strontium technetium oxide (Sr7Tc8O24) (P-4m2) | DFT-r2SCAN | volumetric mass density: 6.08 g/cm3 | energy above the convex hull of competing phases: 16 meV atom⁻¹ | energy of cohesion: 5.68 eV atom⁻¹ | N(E_F): 0.43 per eV per atom